formula & space group & theory & hole eff. mass (directional harmonic avg.) [m_e] \\
\hline
Mg2HgZn5Te8 & P3m1 & DFT (r2SCAN) & 0.303 \\